TiPd2Pt5 (Pbam) was studied in r²SCAN, where its L* value equals 87, its CIE 1976 a* coordinate equals 0.00, its yellowness (b*) equals 2 and its C* equals 2.

BaAuGa (P2_13) was studied in r²SCAN, where its L* value equals 75, its CIE 1976 a* coordinate equals 1, its yellowness (b*) equals -2 and its C* equals 2.

YPd2Ag3 (P6/mmm) was studied in r²SCAN, where its L* value equals 75, its CIE 1976 a* coordinate equals 5, its yellowness (b*) equals 0.00 and its C* equals 5.

Within r²SCAN, La2TcPt3Si4 (P-4m2) is found to have a L* value of 76, a CIE 1976 a* coordinate of 4, a yellowness (b*) of 4 and a C* of 5.

Within r²SCAN, Sc3InCN (P-3m1) is found to have a L* value of 74, a CIE 1976 a* coordinate of 2, a yellowness (b*) of 14 and a C* of 14.

ordered CaMg0.5Zn0.5 (P4/mmm) was studied in r²SCAN, where its L* value equals 81, its CIE 1976 a* coordinate equals 1, its yellowness (b*) equals -1 and its C* equals 2.

Within r²SCAN, Ca3Zn2Al4 (C2/m) is found to have a L* value of 82, a CIE 1976 a* coordinate of 1, a yellowness (b*) of 7 and a C* of 7.

Ag3GaAl4 (Pmn2_1) was studied in r²SCAN, where its L* value equals 91, its CIE 1976 a* coordinate equals 0.00, its yellowness (b*) equals 1 and its C* equals 1.

Y3Rh9In3Si2 (P-62m) was studied in r²SCAN, where its L* value equals 78, its CIE 1976 a* coordinate equals 1, its yellowness (b*) equals 5 and its C* equals 5.

Within r2SCAN+rVV10, SrLa2P (R-3m) is found to have a L* value of 62, a CIE 1976 a* coordinate of 10, a yellowness (b*) of 15 and a C* of 18.

Within r²SCAN, Ti3Nb4Mo2 (C2/m) is found to have a L* value of 82, a CIE 1976 a* coordinate of 0.00, a yellowness (b*) of 4 and a C* of 4.

Within r²SCAN, Y3NiZn3Ge2 (P-62m) is found to have a L* value of 77, a CIE 1976 a* coordinate of -2, a yellowness (b*) of 5 and a C* of 5.

Within r2SCAN+rVV10, BaTl2Sb (P4mm) is found to have a L* value of 76, a CIE 1976 a* coordinate of 4, a yellowness (b*) of -8 and a C* of 8.

YAuZn3 (Cmcm) was studied in r²SCAN, where its L* value equals 83, its CIE 1976 a* coordinate equals 6, its yellowness (b*) equals 13 and its C* equals 14.

CaRh4Ge6 (I-42m) was studied in r²SCAN, where its L* value equals 76, its CIE 1976 a* coordinate equals -2, its yellowness (b*) equals 1 and its C* equals 3.

Y2CoRh (P4/mmm) was studied in r²SCAN, where its L* value equals 74, its CIE 1976 a* coordinate equals 1, its yellowness (b*) equals -1 and its C* equals 1.

Within r²SCAN, SrZnGa (C2/m) is found to have a L* value of 80, a CIE 1976 a* coordinate of -4, a yellowness (b*) of 5 and a C* of 7.

Within r²SCAN, Hf3ZrCN3 (Pm-3m) is found to have a L* value of 92, a CIE 1976 a* coordinate of -12, a yellowness (b*) of 42 and a C* of 44.

Within r²SCAN, Hf2ZrNiIr2Al3 (Amm2) is found to have a L* value of 78, a CIE 1976 a* coordinate of -3, a yellowness (b*) of -1 and a C* of 4.

Within r²SCAN, Y2Cu7Al12 (P-3) is found to have a L* value of 85, a CIE 1976 a* coordinate of 0.00, a yellowness (b*) of 1 and a C* of 1.

Within r²SCAN, La3RhPdPtSn3 (P-6) is found to have a L* value of 75, a CIE 1976 a* coordinate of 2, a yellowness (b*) of 3 and a C* of 3.

Within r2SCAN+rVV10, SrSbSe2F (P4/nmm) is found to have a L* value of 75, a CIE 1976 a* coordinate of -4, a yellowness (b*) of 0.00 and a C* of 4.

Within r²SCAN, MgTiPd6 (P4/mmm) is found to have a L* value of 85, a CIE 1976 a* coordinate of 0.00, a yellowness (b*) of 3 and a C* of 3.

Within r²SCAN, La4CoInBi (Cmcm) is found to have a L* value of 73, a CIE 1976 a* coordinate of 1, a yellowness (b*) of 5 and a C* of 5.

CsCl-type GdAl was studied in r²SCAN, where its L* value equals 82, its CIE 1976 a* coordinate equals 1, its yellowness (b*) equals 0.00 and its C* equals 1.

Sn4AsTe3 (P4/mmm) was studied in r2SCAN+rVV10, where its L* value equals 89, its CIE 1976 a* coordinate equals 3, its yellowness (b*) equals 2 and its C* equals 3.

Within r²SCAN, Ti2Co2Ga (P4/mbm) is found to have a L* value of 80, a CIE 1976 a* coordinate of -1, a yellowness (b*) of 0.00 and a C* of 1.

Within r²SCAN, Cu6AuZn12 (R-3) is found to have a L* value of 87, a CIE 1976 a* coordinate of 1, a yellowness (b*) of 1 and a C* of 1.

LaZrS3 (Cmcm) was studied in r²SCAN, where its L* value equals 49, its CIE 1976 a* coordinate equals 7, its yellowness (b*) equals -14 and its C* equals 16.

Within r²SCAN, RhCuGe (P4/nmm) is found to have a L* value of 82, a CIE 1976 a* coordinate of -3, a yellowness (b*) of 4 and a C* of 5.

Within r²SCAN, La6GaAl2 (Immm) is found to have a L* value of 83, a CIE 1976 a* coordinate of -1, a yellowness (b*) of 3 and a C* of 3.

Li2Ta3N5 (C2/m) was studied in r²SCAN, where its L* value equals 62, its CIE 1976 a* coordinate equals 8, its yellowness (b*) equals 10 and its C* equals 13.